Simulation summary

| compound | space group | case | theory | remark | formation energy [eV per atom] |
|---|---|---|---|---|---|
| Li2CaNb2O7 | I4/mmm | - | SevenNet-0 (machine-learned potential) | - | -2.61 |
| niobium diselenide | Pa-3 | - | MACE-MPA-0 (machine-learned potential) | doubtful: it includes the strain energy of another functional's geometry | -0.40 |
| HgInGa4Se8 | P-42m | - | PET-OMAD-S (machine-learned potential) | - | -0.49 |
| Ag4CrNi3O8 | R-3m | - | PBE+U | - | -0.94 |
| Sn2SbTe2Se | Pm | - | HSE06 | doubtful: it includes the strain energy of another functional's geometry | -0.16 |
| Ga13C2 | R-3m | - | BEEF-vdW | - | 0.19 |
| OsIn2 | Fddd | - | GGA-PBEsol | - | 0.34 |
| ScNiO3 | R-3c | - | HSE06 | doubtful: it includes the strain energy of another functional's geometry | -2.25 |
| LuAlTa2O8 | P2 | - | GGA-PBEsol | - | -3.12 |
| Sc2HfO | P63/mmc | - | WC | doubtful: it includes the strain energy of another functional's geometry | -1.54 |
| In2GaAlSe4 | I-4 | - | r²SCAN | - | -0.63 |
| Ti2Nb3Ru5 | P4/mmm | - | r²SCAN | - | -0.48 |
| Cr2NiCu | P4/mmm | - | LDA | - | 0.18 |
| Hf3Ni2Si3Ge | Cm | - | LDA | doubtful: it includes the strain energy of another functional's geometry | -0.80 |
| Fe6InGaB | P-6 | spins ferromagnetic | BEEF-vdW | - | -0.02 |
| NbZrSe2Te2 | Cm | - | vdW-DF-cx | doubtful: it includes the strain energy of another functional's geometry | -0.88 |